First-principles data

crystal & symmetry & case & method & result \\
\hline
Cu2As2O7 & C2/c & - & r²SCAN & calculated lowest direct bandgap 1.41 eV; calculated Eg (with SOC) 1.40 eV \\
tetragonal Ga3CuLa & I4mm, No. 107 & - & r²SCAN & ΔEf -0.6 eV/atom \\
Ba2NpMoO6 & C2/m & - & r2SCAN+U & density 7.65 g cm⁻³ \\
YIrSi & Pnma & (101) surface & r²SCAN & surface energy γ 1.3 J/m2 \\